{"compound": "Ti₂AlN MAX phase", "system": "Mo at the Al position, 1 of 8 replaced", "method": "MACE-MPA-0 (machine-learned potential)", "substitutional energy [eV]": 0.9}
{"compound": "cubic titanium(IV) sulfide", "system": "Rh at the Ti position, 1 of 16 replaced", "method": "r2SCAN", "remark": "doubtful", "substitutional energy [eV]": 3.4}
{"compound": "scheelite-type barium tungstate", "space_group": "I4₁/a, no. 88", "system": "Cu at the W position, 1 of 4 replaced", "method": "r2SCAN+rVV10", "remark": "doubtful: it includes the strain energy of another functional's geometry", "substitutional energy [eV]": 13.0}
{"compound": "GeS2", "space_group": "P42/nmc", "system": "W substituting for Ge, 1 in 8", "method": "r2SCAN+D3(BJ)", "substitutional energy [eV]": 0.5}
{"compound": "S4 Sn1 Zr1", "space_group": "Pmn2₁, no. 31", "system": "In at the Sn position, 1 of 4 replaced", "method": "LDA", "remark": "doubtful: it includes the strain energy of another functional's geometry", "substitutional energy [eV]": 0.4}
{"compound": "C5 V2 Zr3", "space_group": "R3̄m, no. 166", "system": "Hf at the Zr position (site 2 of 2), 1 of 12 replaced", "method": "MACE-MPA-0 (machine-learned potential)", "substitutional energy [eV]": -0.4}
{"compound": "C2 Hf1 Zr3", "space_group": "P3̄m1, no. 164", "system": "Si at the C position (next to 6 Zr), 1 of 12 replaced", "method": "PBEsol", "substitutional energy [eV]": 1.9}
{"compound": "Fe13 Ge3", "space_group": "Pm3̄m, no. 221", "system": "Bi at the Fe position (site 2 of 4), 1 of 26 replaced", "method": "PBEsol", "substitutional energy [eV]": 1.8}